Task: estimate the r2SCAN meta-GGA result for SnGe₂Se₃ [Cm].
Answer: mean distance between the Se site and its first-shell neighbors 2.910 Å

Q: What does DFT (PBE) give for Li₂CSe₃ [C2/m]?
A: The mean distance between the Se site and its first-shell neighbors is 1.869 Å.